Calculated properties

| Compound | Symmetry | Method | Lowest optical phonon frequency at Γ (imaginary shown as negative) [cm⁻¹] |
|---|---|---|---|
| Fe7PtPd6 | P4/mmm | SevenNet-l3i5 (machine-learned potential) | 28.68 |
| Ba₃HfTi₂O₉ | Amm2 | MACE-MPA-0+D3(BJ) (machine-learned potential) | 82.71 |
| SrPdZnGe₂ | I4̄m2 | PET-OMat-S (machine-learned potential) | 45.39 |
| W4CoP | P4/mcc | MACE-MPA-0 (machine-learned potential) | 57.12 |